Simulation summary

We ran r2SCAN+rVV10 on acetylacetone (enol) adsorbed on bare Si(100), with buckled dimers (p(2×2)) (non-dissociative adsorption, θ = 0.85 nm⁻²) (remark: at best metastable, as a reacted form is lower in r2SCAN+rVV10) and found that its shortest C-Si bond length between adsorbate and surface is 1.95 angstrom, its shortest O-Si bond length between adsorbate and surface is 1.69 angstrom, its largest Δr(C–O) upon adsorption is 0.137 angstrom, its largest change in d(C–C) from the free to the adsorbed molecule is 0.125 angstrom and its largest Δr(O–H) upon adsorption is -0.069 angstrom.